{"compound": "pristine copper (111) substrate", "system": "surface Cu atom (bonded to 9 Cu, and to N of the adsorbate; 0.3 Å above the adsorbate-free surface's top heavy atom) beside intact adsorbed trimethyl(pyrrolidino)silane, surface coverage 0.67 nm⁻²", "method": "RPBE ΔSCF on r²SCAN+rVV10 geometries", "remark": "its lab check passed, but had no case like this", "core-level Cu 2p3/2 binding energy (from the Fermi level, calibrated to one measured line) [eV]": 932.35, "core-level Cu 2p3/2 binding-energy shift (relative to the substrate's own line) [eV]": -0.46}
{"compound": "clean Cu2O(111) surface", "system": "surface Cu atom (bonded to O, and to N of the adsorbate; 0.3 Å below the adsorbate-free surface's top heavy atom) beside reacted SiH2(NHtBu)2 (split into C8H21N2Si (on Cu and O) and OH (with O from the slab, with no bond to the surface)), surface coverage 0.81 nm⁻²", "method": "r²SCAN ΔSCF on r²SCAN+rVV10 geometries", "remark": "its lab check passed, but had no case like this; another termination may be more stable; the surface is metastable, as it has a lower form; includes a rearrangement of the slab; its calibration, in a metal, may not carry over; other products may be lower; less sure for a transition metal in a compound", "core-level Cu 2p3/2 binding energy (from the vacuum level of the adsorbate-free surface, calibrated to one measured line) [eV]": 937.66}